Calculated properties

Task: estimate the optB86b-vdW on r2SCAN geometries result for dissolved Os in Nb4N3 (I4/mmm) (rich limits set by the pure elements or spontaneous vacancies, ignoring other compounds) (remark: the same calculation in r2SCAN missed its lab check).
Answer: activation energy for Nb-vacancy-mediated diffusion at equilibrium under Nb-rich conditions, referenced to the most stable site 5.02 eV and activation energy for Nb-vacancy-mediated diffusion at equilibrium under N-rich conditions, referenced to the most stable site 3.01 eV

Task: estimate the RPBE on r2SCAN geometries result for dissolved Pd in hexagonal NbN (P-6m2, no. 187) (chemical potentials bounded by the elemental phases or spontaneous vacancy formation, competing compounds not considered) (remark: the same calculation in r2SCAN missed its lab check).
Answer: activation energy for Nb-vacancy-mediated diffusion at equilibrium under Nb-rich conditions, referenced to the most stable site 4.98 eV and activation energy for Nb-vacancy-mediated diffusion at equilibrium under N-rich conditions, referenced to the most stable site 3.08 eV